Simulation summary

1. CsPbHBr2 (space group P4/mmm): LDA density 5.446 g/cm³, mean nearest-neighbour distance 2.795 Å, unit-cell edge length a 5.881 Å, c lattice constant 4.416 Å, H-site bond length averaged over the 2 nearest neighbours 2.208 Å
2. CuPt-ordered InGaP₂, -2.4% biaxial strain parallel to (10-10): GGA-PBE energy difference ΔE with respect to the unstrained lattice 12.26 meV per atom, ⟨σ_∥⟩ (tension positive) -3.493 GPa